Calculated properties

We ran r²SCAN on the (11-20) surface of Ti4SiC2Sb [P-6m2] (4.7 Å film) and found that its electron work function is 3.7 eV.

When the (100) Ag₃Al₄Zn₄ surface [P1̄] (4.7 Å thick) is calculated with HSEsol, the electron work function is 4.3 eV.

We ran r²SCAN on a (001) film of AuSiY (~12 Å thick, indexed on the ordered crystal's axes, outermost Y replaced by La) and found that its electron work function is 2.5 eV.

When the (100) As₂BaIr₂ surface [I4/mmm] (8.1 Å thick) is calculated with optB88-vdW (remark: doubtful), the electron work function is 3.2 eV.